Computed values

When N2* dissociation to 2 N* on CN/Mo(110) at a coverage of 5.3 CN/nm² (lateral cell area: 1.12 nm²) is calculated with harmonic transition-state theory on rev-vdW-DF2 (remark: this method missed its lab check on clean surfaces' barriers; the layer rearranges into a higher form than its reference, and a lower one may exist; any barrier to entering the layer is left out), the log10 of the reactive sticking probability at 300 °C, assuming no blocking by the layer is -3.9.
We ran harmonic transition-state theory on optB88-vdW//rev-vdW-DF2 on the reaction Ru(EtCp)(dmpd)* → Ru(EtCp)* + dmpd* on Ru(0001) precovered with 5.0 H per nm² (1.59 nm² cell, dmpd: 2,4-dimethylpentadienyl) (remark: the same calculation in rev-vdW-DF2 missed its lab check on clean surfaces' barriers; the search may have missed a lower arrangement of the layer; any barrier to entering the layer is left out; DFT didn't follow the whole path; may be too fast, as any rise to the separated fragments isn't counted) and found that its log10 of the reactive sticking probability at 300 °C, assuming no blocking by the layer is 0.0.
When the reaction Rh(acac)(CO)2* → Rh(acac)(CO)* + CO* on Rh(111) precovered with 23.5 B per nm² (1.57 nm² cell, acac: acetylacetonate) is calculated with harmonic transition-state theory on optB88-vdW//rev-vdW-DF2 (remark: the same calculation in rev-vdW-DF2 missed its lab check on clean surfaces' barriers; the layer has a lower arrangement that the search missed; the surface itself rearranges; the search may have missed a lower arrangement of the layer; only an estimate, as no saddle converged; may be too fast, as any rise to the separated fragments isn't counted), the base-10 logarithm of the reactive sticking coefficient at 300 °C is 0.0.